DFT results

r2SCAN+rVV10 gives the (010) Se5S surface (P1) a surface energy γ of 0.17 J m⁻².
r2SCAN meta-GGA gives the (10-10) surface of CoPt2Sn3 (P63/mmc) a surface energy γ of 1.15 J m⁻².
r2SCAN meta-GGA gives the (201) surface of Zr2VSi2 (P4/mbm) a surface energy γ of 1.95 J m⁻².
r2SCAN meta-GGA predicts that the (10-12) Sr8Zn15SiP16 surface (P3m1) has a surface energy γ of 0.61 J m⁻².
r2SCAN meta-GGA predicts that the (32-51) Tb3Au3GeSb3 surface (R3c) has a surface energy γ of 0.93 J m⁻².
r2SCAN meta-GGA gives the (10-10) Ta36SnSi17C18 surface (P-6m2) a surface energy γ of 1.97 J m⁻².
r2SCAN meta-GGA gives the (001) Cu15Mg8GaSi8Se24S8 surface (P1) a surface energy γ of 0.38 J m⁻².
DFT (PBEsol) predicts that the (131) ZrGeSi surface (Cmcm) has a surface energy γ of 1.54 J m⁻².
r2SCAN meta-GGA gives the (101) surface of CsTaTeO6 (Imma) (remark: may be polar) a surface energy γ of 1.21 J m⁻².
r2SCAN meta-GGA predicts that the (10-11) ordered Ba1.5Sr1.5ScIrO6 surface (R32) (remark: may be polar) has a surface energy γ of 1.32 J m⁻².
r2SCAN meta-GGA predicts that the (501) surface of ScMo2N4 (Pnnm) has a surface energy γ of 1.63 J m⁻².
r2SCAN meta-GGA predicts that the (0001) surface of Ti3CdTlB4 (R3m) has a surface energy γ of 0.73 J m⁻².